Computed values

crystal & space group & method & remark & highest Γ-point phonon frequency [cm-1] \\
\hline
tetragonal Ti$_2$TaVGe$_2$ & P$\bar{4}$m2 & DFT-r2SCAN & without LO-TO splitting & 317 \\